Within PBE+D3(BJ), SnSSe(110) surface [Imma] (8.0 Å thick) (remark: doubtful: it includes the strain energy of another functional's geometry) is found to have a surface energy σ of 0.49 J m⁻². NiAs-type nickel bismuthide(10-10) surface [P63/mmc] (10.7 Å thick) was studied in LDA (remark: doubtful: it includes the strain energy of another functional's geometry), where its surface energy σ equals 0.95 J m⁻². Within LDA, GaAlNP(11-20) surface [P3m1] (7.0 Å thick) (remark: doubtful: it includes the strain energy of another functional's geometry) is found to have a surface energy σ of 0.62 J m⁻². In2NP(11-20) surface [P3m1] (9.7 Å thick) was studied in LDA (remark: doubtful: it includes the strain energy of another functional's geometry), where its surface energy σ equals 0.53 J m⁻².